First-principles data

compound; symmetry; case; functional; result
Sc3C; P63/mcm; on the lattice of Sc3O; r2SCAN meta-GGA; "average nearest-neighbour interatomic distance 2.229 Å; mean bond length between the C site and its 6 nearest neighbours 2.229 Å"
magnesium boron nitride; P4/mmm; (001) plane strained biaxially by +3%, remaining dimensions unchanged; r2SCAN meta-GGA; "average nearest-neighbour interatomic distance 1.760 Å; shortest Mg–neighbor distance in the first coordination shell 2.013 Å; distance from Mg to its farthest first-shell neighbor 2.311 Å"
B2NAs; I-42d; lattice parameters set to B2NP values; r2SCAN meta-GGA; "average nearest-neighbour interatomic distance 1.702 Å; mean bond length between the As site and its 4 nearest neighbours 1.978 Å"
magnesium cadmium mercury telluride (MgCdHg4Te6); P3m1; (0001) plane strained biaxially by +1.5%, remaining dimensions unchanged; r2SCAN meta-GGA; "average nearest-neighbour interatomic distance 2.858 Å; shortest Te–neighbor distance in the first coordination shell 2.825 Å; distance from Te to its farthest first-shell neighbor 2.882 Å"
InBN2; P-4m2; (110) plane strained biaxially by +1.5%, remaining dimensions unchanged; r2SCAN meta-GGA; "average nearest-neighbour interatomic distance 1.803 Å; shortest In–neighbor distance in the first coordination shell 2.136 Å; distance from In to its farthest first-shell neighbor 2.136 Å"
Ba2CuAgCd2S5; Cm; +2.25% biaxial strain in the (001) plane, other dimensions held; HSE06 hybrid DFT; "average nearest-neighbour interatomic distance 2.614 Å; shortest Cu–neighbor distance in the first coordination shell 2.321 Å; distance from Cu to its farthest first-shell neighbor 2.359 Å"
KAgF2; P63/mmc; +3% biaxial strain in the (11-20) plane, other dimensions held; r2SCAN meta-GGA; "average nearest-neighbour interatomic distance 2.568 Å; shortest F–neighbor distance in the first coordination shell 2.546 Å; distance from F to its farthest first-shell neighbor 3.006 Å"
TiCoIrAl intermetallic; Pmmm; lattice parameters set to TiCoNiAl values; r2SCAN meta-GGA; "average nearest-neighbour interatomic distance 2.493 Å; mean bond length between the Ir site and its 14 nearest neighbours 2.686 Å"
TaNi2Ga intermetallic; P4/mmm; lattice parameters set to VNi2Ga values; r2SCAN meta-GGA; "average nearest-neighbour interatomic distance 2.463 Å; mean bond length between the Ta site and its 12 nearest neighbours 2.638 Å"
Hg2Zn4TeSSe4; C2; under +2.4% shear between [100] and [010]; HSE06 hybrid DFT; "average nearest-neighbour interatomic distance 2.481 Å; shortest S–neighbor distance in the first coordination shell 2.349 Å; distance from S to its farthest first-shell neighbor 2.614 Å"
Sr2Zn4InGaGe2; Amm2; lattice parameters set to Sr2Zn4AlGaGe2 values; r2SCAN meta-GGA; "average nearest-neighbour interatomic distance 2.688 Å; mean bond length between the In site and its 5 nearest neighbours 2.667 Å"
ScCu4Cd intermetallic; F-43m; lattice parameters set to ScCu4In values; r2SCAN meta-GGA; "average nearest-neighbour interatomic distance 2.619 Å; mean bond length between the Cd site and its 16 nearest neighbours 2.940 Å"